First-principles data

Task: estimate the HSE06 hybrid DFT result for V(N)⁰ (site 6 of 6) in Sc₃In₂GaN₆ in Amm2, #38 (24-site supercell).
Answer: calculated widest gap near the Fermi level 0.858 eV and calculated gap between filled and empty levels 0.000 eV

Task: estimate the r2SCAN meta-GGA result for Sb(S) (next to 3 Cd and 1 Hg) in Cd₅HgS₂Se₄ in P3, #143 (with 16.7% antimony).
Answer: calculated widest gap near the Fermi level 0.503 eV and calculated gap between filled and empty levels 0.000 eV

Q: What does r2SCAN meta-GGA give for Bi substituting for Cd (next to 1 Se and 3 Te) in Cd2SeTe in P3m1 (1 in 16) (remark: doubtful: the moment doesn't fit the electron count, so bands are partly filled on this k-mesh)?
A: The calculated widest gap near the Fermi level is 0.758 eV and the calculated gap between filled and empty levels is 0.000 eV.

Task: estimate the r2SCAN meta-GGA result for ordered Sr₁.₂₅Ca₀.₇₅Si in Pm, #6.
Answer: calculated widest gap near the Fermi level 0.666 eV and calculated gap between filled and empty levels 0.666 eV